Calculated properties

gas-phase reaction SnMe3(NCO) → SnMe3 + NCO / ωB97M-V//PBE0-D3(BJ) (remark: not checked against measurements) / bond dissociation enthalpy (BDE) at 298 K: 405.4 kJ mol⁻¹ / ΔG (298 K, 1 bar): 361 kJ mol⁻¹ / ΔG (500 K, 1 bar): 329 kJ mol⁻¹ / ΔG (700 K, 1 bar): 297 kJ mol⁻¹
gas-phase reaction Ru(CO)3 → Ru(CO)2 + CO / r²SCAN-D4//PBE0-D3(BJ) (remark: this method missed its lab check; a ground state's spin is unsure) / bond dissociation enthalpy (BDE) at 298 K: 185.5 kJ mol⁻¹
gas-phase reaction InCl(OH)2 → InCl(OH) + OH / ωB97M-V//PBE0-D3(BJ) (remark: not checked against measurements) / bond dissociation enthalpy (BDE) at 298 K: 344.5 kJ mol⁻¹ / ΔG (298 K, 1 bar): 298 kJ mol⁻¹ / ΔG (500 K, 1 bar): 265 kJ mol⁻¹ / ΔG (700 K, 1 bar): 233 kJ mol⁻¹
the gas-phase reaction ScCp2(OH) → ScCp2 + OH / ωB97M(2)//PBE0-D3(BJ) (remark: not checked against measurements) / bond dissociation enthalpy (BDE) at 298 K: 497.3 kJ mol⁻¹